MACE-MPA-0 (machine-learned potential) gives the (100) surface plane of IrNdSi₃ (I4mm, tetragonal) (slab thickness = 4.2 Å) a surface energy per unit area of 1.22 J m-2.

DFT (r2SCAN) gives the (10-10) surface of BaCu2Si (P63/mmc) (3.6 Å film) a surface energy per unit area of 1.14 J m-2.

HSEsol predicts that the (001) surface plane of Ni₂SeTe₂ (P-1, triclinic) (slab thickness = 14.9 Å) (remark: doubtful: it includes the strain energy of another functional's geometry) has a surface energy per unit area of 0.22 J m-2.

DFT (r2SCAN) predicts that the (101) surface plane of IrPt₄Sc₅ (P4/mmm, tetragonal) (slab thickness = 12.8 Å) has a surface energy per unit area of 1.93 J m-2.

DFT (r2SCAN) predicts that the (010) surface plane of CdCu₂GeS₃Te (Cm, monoclinic) (slab thickness = 15.8 Å) has a surface energy per unit area of 0.49 J m-2.

r2SCAN+rVV10 gives the (110) surface plane of Ag₂O₂Pd (C2/m, monoclinic) (slab thickness = 11.3 Å) (remark: doubtful: it includes the strain energy of another functional's geometry) a surface energy per unit area of 1.66 J m-2.

DFT (LDA) gives the (001) surface plane of Ge₂MoSi₄Ta₂ (C2, monoclinic) (slab thickness = 19.8 Å) (remark: doubtful: it includes the strain energy of another functional's geometry) a surface energy per unit area of 2.24 J m-2.

DFT (r2SCAN) gives the (100) surface plane of AgO₂Pd (C2/m, monoclinic) (slab thickness = 17.2 Å) a surface energy per unit area of 1.04 J m-2.

EAM (force field) predicts that the (110) surface plane of Au₅Cu₃ (P4/mmm, tetragonal) (slab thickness = 4.0 Å) has a surface energy per unit area of 1.25 J m-2.

DFT (PBEsol) gives the (110) surface plane of Ge₂SnTe₄ (C2/m, monoclinic) (slab thickness = 15.5 Å) a surface energy per unit area of 0.28 J m-2.

r2SCAN+SOC gives the (100) surface plane of Bi₂Ca₂SSr₂ (I4/mmm, tetragonal) (slab thickness = 7.8 Å) (remark: doubtful: it includes the strain energy of another functional's geometry) a surface energy per unit area of 0.68 J m-2.

DFT (PBEsol) predicts that the (110) surface plane of AlTi₂Zn (P4/mmm, tetragonal) (slab thickness = 9.9 Å) has a surface energy per unit area of 1.91 J m-2.

rev-vdW-DF2 predicts that the (110) surface of TiAuZn2 (F-43m) (4.4 Å film) (remark: doubtful: it includes the strain energy of another functional's geometry) has a surface energy per unit area of 1.31 J m-2.

r2SCAN+D3(BJ)-ATM predicts that the (110) surface of Nb4Ru5Zn (P4/mmm) (4.4 Å film) has a surface energy per unit area of 2.33 J m-2.

DFT (LDA) gives the (100) surface plane of Mo₂Sb₃ (C2/m, monoclinic) (slab thickness = 5.9 Å) (remark: doubtful: it includes the strain energy of another functional's geometry) a surface energy per unit area of 0.83 J m-2.

HISS gives the (110) surface of HfZrBi (I4mm) (13.2 Å film) (remark: doubtful: it includes the strain energy of another functional's geometry) a surface energy per unit area of 1.41 J m-2.

DFT (r2SCAN) predicts that the (10-11) surface plane of Ta₇V₆ (R-3m, rhombohedral) (slab thickness = 4.3 Å) has a surface energy per unit area of 2.93 J m-2.

HSE12s predicts that the (110) surface plane of Mg₃BN₃ (magnesium boronitride) (P4/mmm, tetragonal) (slab thickness = 4.4 Å) (remark: doubtful: it includes the strain energy of another functional's geometry) has a surface energy per unit area of 0.81 J m-2.

DFT (r2SCAN) predicts that the (100) surface of Ti3CN2 (P4/nmm) (6.0 Å film) has a surface energy per unit area of 3.29 J m-2.

hybrid DFT (HSE06) gives the (001) surface of ThTlTe2Br (P21/m) (9.1 Å film) a surface energy per unit area of 0.08 J m-2.

DFT (LDA) predicts that the (110) surface plane of Cl₆KV (F-43m, cubic) (slab thickness = 17.0 Å) (remark: doubtful: it includes the strain energy of another functional's geometry) has a surface energy per unit area of 0.10 J m-2.

optB88-vdW predicts that the (010) surface of Sr2AgZn (Amm2) (4.5 Å film) (remark: doubtful: it includes the strain energy of another functional's geometry) has a surface energy per unit area of 0.84 J m-2.

DFT (PBEsol) predicts that the (10-10) surface of Au2Cu (P-62m) (13.0 Å film) has a surface energy per unit area of 1.24 J m-2.

DFT (r2SCAN) gives the (100) surface of ScRhSi3 (Cmmm) (3.9 Å film) a surface energy per unit area of 1.52 J m-2.